Calculated properties

gas-phase dissociative ionization e⁻ + NHEt → NEt + H⁺ + 2 e⁻, parent molecule: ethylaminyl radical
functional: CCSD(T)//ωB97X-D3(BJ)
remark: not checked against measurements
thermochemical threshold energy at 0 K: 17.23 eV

gas-phase dissociative ionization e⁻ + GeH3(NMe2) → GeH3 + NMe2⁺ + 2 e⁻
functional: r²SCAN-D4//ωB97X-D3(BJ)
remark: not checked against measurements; a ground state's spin is unsure; the ion is taken intact, though it has a lower isomer
thermochemical threshold energy at 0 K: 11.33 eV

dipolar dissociation (DD) channel e⁻ + PF2Br → Br⁻ + [PF2]⁺ + e⁻ (gas phase)
functional: B2GP-PLYP-D3(BJ)//ωB97X-D3(BJ)
remark: not checked against measurements
thermochemical threshold energy at 0 K: 8.53 eV

dissociative attachment process e + CHI → H⁻ + CI in the gas phase
functional: r²SCAN-D4//ωB97X-D3(BJ)
remark: not checked against measurements; a ground state's spin is unsure
thermochemical threshold energy at 0 K: 2.61 eV

the gas-phase ion-pair formation e⁻ + SbH2(OMe) → SbH(OMe)⁺ + H⁻ + e⁻
functional: ωB97M-V//ωB97X-D3(BJ)
remark: not checked against measurements
thermochemical threshold energy at 0 K: 9.68 eV

gas-phase ion-pair formation e⁻ + WF5(OEt) → WF4(OEt)⁺ + F⁻ + e⁻
functional: r²SCAN-D4//ωB97X-D3(BJ)
remark: not checked against measurements
thermochemical threshold energy at 0 K: 9.48 eV

electron-impact cracking of SiClBr2 gas to SiClBr⁺ + Br + 2e⁻
functional: CCSD(T)//ωB97X-D3(BJ)
remark: not checked against measurements
thermochemical threshold energy at 0 K: 11.52 eV

the gas-phase dissociative electron attachment e⁻ + AsO2Cl → AsOCl⁻ + O
functional: ωB97M-V//ωB97X-D3(BJ)
remark: not checked against measurements
thermochemical threshold energy at 0 K: 0.95 eV